YScGe2 [Pmc2_1], (010) slab, 16.7 Å film
functional: HSE12
theoretical bandgap energy: 0.00 eV